Calculated properties

Crystal; Method; Remark; Result
gas-phase reaction InCl2(O2CH) → InCl2 + O2CH; a collision-limit estimate on PBE0-D3(BJ); not checked against measurements; "log10 of the upper-bound first-order rate constant (s⁻¹) in the high-pressure limit at 200 °C -21.0; log10 of the upper-bound first-order rate constant (s⁻¹) in the high-pressure limit at 300 °C -13.9; log10 of the upper-bound first-order rate constant (s⁻¹) in the high-pressure limit at 400 °C -8.9"
bond scission of adsorbed C2H6 that gives C2H5* and H* on ruthenium (10-11); optB88-vdW//rev-vdW-DF2; not checked against measurements; reaction energy at infinite separation of the adsorbed species -0.31 eV